Calculated properties

gaseous Ga(EtCp)Me2, name: (ethylcyclopentadienyl)dimethylgallium by binary-encounter-Bethe (BEB) theory on Hartree-Fock orbitals with an ωB97M-V threshold (remark: this method missed its lab check) → peak total electron-impact ionization cross section 25.0 Å²
amorphous ternary oxide containing indium and gallium in a mole ratio of 1 to 1, O atom (bonded to 2 In and 1 Ga; 3.61 Å from the defect) at interstitial H (charge +1; as a hydroxyl; nearest metals Ga at 2.4 Å, Ga at 2.4 Å, In at 2.8 Å, In at 2.9 Å and Ga at 3.0 Å) by HSE06 on r²SCAN geometries (remark: such values missed their lab check; a learned potential made the glass; includes a lasting rearrangement of the glass) → quadrupole coupling C_Q of ¹⁷O 6.60 MHz
gaseous CuC8H17N2 in the saturated vapor over solid Cu2(iPr-amd)2, molecular solid, space group: C2/c, formula units per primitive cell: 4 by r²SCAN-D4//rev-vdW-DF2 (remark: the same calculation in rev-vdW-DF2 missed its lab check on differences between like compounds; melting and decomposition are ignored; this method overstates metal-organics' vapor pressures, on average over tenfold; a very soft mode may overstate the entropy and pressure) → mole fraction (at the temperature where the vapor pressure is 1 Torr) 1.2e-20
rhombohedral InGaZnO4 (R3m) with Nb substituting for 25% of the Zn (3.1×10²¹ dopants per cm³), gallium and zinc occupying different crystal layers, neutral dopant superlattice, r2SCAN cell parameters of the undoped host, SOC excluded by HSE06 on r²SCAN geometries (remark: not checked against measurements; unreliable, as the coarse k-mesh may polarize the carriers falsely) → spin splitting of the conduction band edge (minority minus majority) 0.094 eV
V_O + Cl near the Al2O3/Al0.25Ga0.75N(0001) interface, Al2O3/Al0.25Ga0.75N interface #1 (Ga-polar, (0001)), 0.8 Å on the amorphous Al2O3 side by r2SCAN (remark: one site in one model; a nearby site is lower; a lower state of another sort isn't counted; a lower structure may be missing; not checked against measurements) → passivation reaction energy (negative if exothermic) exchanging atoms with Cl2 molecules (Fermi level at mid-gap of Al0.25Ga0.75N) -1.38 eV, passivation reaction energy (negative if exothermic) from HCl, releasing 1/2 H2 (Fermi level at mid-gap of Al0.25Ga0.75N) -0.41 eV
bare TiN (100) substrate, C atom (bonded to 2 F, and to N and Ti of the surface) of intact adsorbed CF2, 0.86 nm⁻² coverage by r²SCAN+rVV10 → bond length C-F 1.45 Å, bond length C-N (to the surface) 1.38 Å, bond length C-Ti (to the surface) 2.12 Å, height above the adsorbate-free surface's top heavy atom 1.3 Å
ordered Hf0.5Zr0.5O2 (Pc, #7), nearest-neighbor W_Hf–Al_Zr pair, polar orthorhombic phase, Hf and Zr in alternate (001) planes, charge -3, spin 1, about C1 symmetry, nucleus: Zr with 7 O at 2.04 to 2.29 Å, 3.44 Å from the atom with the most spin by HSE06 → net spin on the atom (in its Voronoi cell) 0.010 electrons, net s spin on the atom (in its PAW sphere) 0.003 electrons, net d spin on the atom (in its PAW sphere) 0.008 electrons
Cl interstitial in amorphous In-Ga-Zn-O (In:Ga:Zn = 1:4:1), site-averaged value by r²SCAN + transition-state theory (remark: a learned potential made the glass; not checked against measurements; a lower hop is often missed; one hop doesn't show how mobile it is) → log10 of the lowest-barrier hop's rate per second (charge -1, Cl moves to another place, at 100 °C) -5.2, log10 of the lowest-barrier hop's rate per second (charge -1, Cl moves to another place, at 250 °C) 0.1, log10 of the lowest-barrier hop's rate per second (charge -1, Cl moves to another place, at 400 °C) 3.1
cubic yttria, nearest-neighbor V_O–F_O pair, charge 0, spin 1/2, about C1 symmetry, nucleus: Y with 6 O at 2.26 to 2.34 Å, 3.75 Å from the atom with the most spin by DD-PBE0 on HSE06 geometries (remark: hardly checked against measurements for such a metal; the orbital term is left out, and may be large; the isotropic part lacks core polarization) → isotropic ⁸⁹Y hyperfine coupling a -12.6 MHz, axial ⁸⁹Y hyperfine coupling b (A∥ = a + 2b) -0.94 MHz
amorphous In-Ga-Zn-O (In:Ga:Zn = 5:1:6), In atom (bonded to 5 O at 2.05 to 2.17 Å), undefected host, quenched structure no. 5 by r2SCAN (remark: such values missed their lab check, which had only other elements; a learned potential made the glass) → quadrupole coupling C_Q of ¹¹⁵In 207 MHz, field-gradient asymmetry η 0.52
rhodium aluminide (Pm-3m, #221), Ir solute, element-rich limits at μi = μi(pure element) or where a vacancy formation energy reaches zero, other compounds neglected by PBEsol on r²SCAN geometries (remark: the same calculation in r2SCAN missed its lab check) → equilibrium activation energy of diffusion by Rh vacancies, from its most stable site (Rh-rich) 6.11 eV, equilibrium activation energy of diffusion by Rh vacancies, from its most stable site (Al-rich) 4.17 eV
GaPtSc (Pnma, #62) by PBEsol (remark: not checked against measurements) → squared Drude plasma energy (along a) 30.4 eV², squared Drude plasma energy (along b) 20.7 eV², squared Drude plasma energy (along c) 12.7 eV²